{"compound": "ScCa2BiO6", "space_group": "No. 146", "method": "r2SCAN", "calculated smallest direct gap [eV]": 2.878}
{"compound": "VSeBr", "space_group": "No. 11", "method": "PET-OMat-S+D3(BJ) (machine-learned potential)", "volume [Å³/atom]": 22}
{"compound": "wurtzite ZnSe", "method": "PBEsol+D3(BJ)", "static permittivity": 10, "measured": "ZnSe (F-43m): static permittivity = 9.1 (clamped)"}
{"compound": "CSe2", "space_group": "Cmce", "system": "at 3 GPa", "method": "SCAN+rVV10", "volume [Å³/atom]": 23}
{"compound": "In2Ga3Al2Sb7", "space_group": "No. 160", "method": "PBEsol", "remark": "without LO-TO splitting", "top optical phonon [cm-1]": 316}
{"compound": "HfSn3S5Se3", "space_group": "R3m", "method": "MACE-MPA-0 (machine-learned potential)", "remark": "without LO-TO splitting", "top optical phonon [cm-1]": 305}
{"compound": "Ca2MoO5", "space_group": "No. 5", "system": "at 3 GPa", "method": "HSE06", "lowest optical phonon at the zone centre (negative if imaginary) [cm⁻¹]": 166.1}
{"compound": "HfSn2GeO8", "space_group": "No. 35", "method": "PBEsol", "calculated smallest direct gap [eV]": 1.783}